GAM gives Ag2CuSbO4 (P1) a DOS near E_F (about ±0.2 eV) of 0.241 states/eV per atom.
LDA gives La2C (P4/mmm) a DOS near E_F (about ±0.2 eV) of 0.786 states/eV per atom and a ⟨v_F⟩ of 3.970 10⁵ m/s.
PET-OMat-S (machine-learned potential) predicts that RbGaGeBr6 (P312) has a Voigt–Reuss–Hill shear modulus of 4.65 GPa, a Hill-averaged Young's modulus of 12.51 GPa, a second-order elastic constant C11 of 24.38 GPa, a second-order elastic constant C12 of 16.34 GPa, a second-order elastic constant C13 of 6.61 GPa and a second-order elastic constant C33 of 18.19 GPa.
r²SCAN gives Ru2Rh (C2/c) (on the lattice of Ru2Ni) a computed bandgap energy of 0.0 eV.
r²SCAN gives MgScPt2Ga2 (P-3m1) a DOS near E_F (about ±0.2 eV) of 0.404 states/eV per atom, a direction-averaged Drude plasma frequency of 6.275 eV, an intraband plasma energy for polarisation parallel to the basal plane of 6.326 eV, a Drude ħω_p (c-axis component) of 6.172 eV, an orientationally averaged ρλ figure of merit of 10.29 10⁻¹⁶ Ω m² and an in-plane ρλ product of 10.20 10⁻¹⁶ Ω m².
rSCAN gives MgHg3S4 (P-43m) a hole effective mass (harmonic mean over directions) of 0.266 m_e.
vdW-DF2 predicts that KRbH2F4 (I422) has an atomic volume of 15 A^3/atom.
PBEsol gives TiTaAl6 (C2/m) an E_form of -0.4 eV per atom.
LDA predicts that Sn2GeSi5 (P3m1) has an E_form of 0.1 eV per atom.
r²SCAN predicts that AlInSi2O7 (C2) has a Voigt–Reuss–Hill shear modulus of 70.85 GPa, a Hill-averaged Young's modulus of 188.4 GPa, an ω_max(Γ) of the simulation cell of 1096 cm⁻¹, an alloy formation enthalpy from the C2/m parent compounds In2Si2O7 and Al2Si2O7 of -7.256 meV atom⁻¹, a Poisson's ratio from the Hill-averaged bulk and shear moduli of 0.329 and a v_L (polycrystal) of 7.969 km/s.
HSE06 gives Rh2PtCu3 (Amm2) a Debye temperature (elastic) of 329.8 K.
PBEsol predicts that Cd2BaP2 (I4/mmm) has an atomic volume of 24 A^3/atom.
HSE06 predicts that Sr4Sn2TeSe5 (C2/m) has a computed minimum direct band gap of 1.852 eV and a hole effective mass (harmonic mean over directions) of 0.454 m_e.
HSEsol+SOC gives Mg2LuZn4 (I4/mmm) a computed bandgap energy of 0.0 eV.
HSE06 gives Cs3Au2Br (Immm) (at 1 GPa) (remark: without LO-TO splitting) a highest Γ-point phonon frequency of 82 cm⁻¹.
LDA gives HfAuCuAl (F-43m) (on the lattice of HfIrCuAl) a computed bandgap energy of 0.0 eV.
MACE-MPA-0 (machine-learned potential) gives TaPt (Pmma) a minimum optical phonon frequency ω_min at the Γ point (imaginary modes negative) of 36.90 cm⁻¹.
Experimentally, BP (F-43m) has a thermal conductivity of 500 W/(m K) (cubic, 298 K). PET-OMat-S (machine-learned potential) predicts that zinc-blende BP (F-43m) has an average κ_L at room temperature of 406.9 W/(m K) and an isotropic average of the lattice thermal conductivity tensor at room temperature in the absence of isotopic disorder of 454.3 W/(m K).
r²SCAN+rVV10 gives WTlOBr4 (C2/m) an average nearest-neighbor distance for bromine atoms of 2.516 angstrom.
HSEsol+SOC gives Ge2SnS2Te (P3m1) an atomic volume of 23 A^3/atom.
HSE06 predicts that NbMoSi4 (C2/m) (at 3 GPa) has an atomic volume of 14 A^3/atom.
PBEsol predicts that HfTi3Mo2Pt2 (I4mm) (+2.4% biaxial strain in the (110) plane, other dimensions held) (remark: without LO-TO splitting) has a highest Γ-point phonon frequency of 275 cm⁻¹.
r²SCAN+rVV10 predicts that GeSnS2 (Amm2) has a density of 4.834 g/cc, an average nearest-neighbor distance of 2.469 angstrom, a unit-cell edge length a of 3.951 angstrom, a unit-cell parameter b of 3.967 angstrom, a lattice constant c of 11.20 angstrom and an average distance from the Ge site to its 5 nearest neighbors of 2.710 angstrom.
PBEsol predicts that WPt2 (Immm) (+3% biaxial strain in the (001) plane) has a minimum optical phonon frequency ω_min at the Γ point (imaginary modes negative) of 95.79 cm⁻¹.
r²SCAN gives CaYSeS (R3m) (+3.6% shear strain between [0001] and [1-100]) a minimum optical phonon frequency ω_min at the Γ point (imaginary modes negative) of 147.5 cm⁻¹.
PBEsol gives TiMo4Al3 (I4/mmm) (on the lattice of TiCu4Al3) an average nearest-neighbor distance of 2.571 angstrom and an average distance from the Mo site to its 12 nearest neighbors of 2.672 angstrom.
PBEsol predicts that CsRbCaCl4 (I4mm) has a computed minimum direct band gap of 5.105 eV.
r²SCAN+D3(BJ) predicts that Y2ZrO5 (Cmcm) has a mean high-frequency relative permittivity of 4.149 and an isotropically averaged refractive index n(λ → ∞) of 2.037.
PBEsol gives Ba2PtCu (R3m) a DOS near E_F (about ±0.2 eV) of 0.920 states/eV per atom, a ⟨v_F⟩ of 3.026 10⁵ m/s, a Voigt–Reuss–Hill shear modulus of 7.53 GPa, a Hill-averaged Young's modulus of 20.08 GPa, a second-order elastic constant C11 of 54.84 GPa and a second-order elastic constant C12 of 25.70 GPa.
PBEsol predicts that Mg2Li (C2/c) has an E_form of 0.0 eV per atom.
PBEsol+D3(BJ) gives CsRbZnSe (F-43m) (remark: without LO-TO splitting) a highest Γ-point phonon frequency of 107 cm⁻¹.
HSE06 predicts that TaCoRh (C2/m) (-1.5% biaxial strain in the (001) plane) has a computed bandgap energy of 0.0 eV.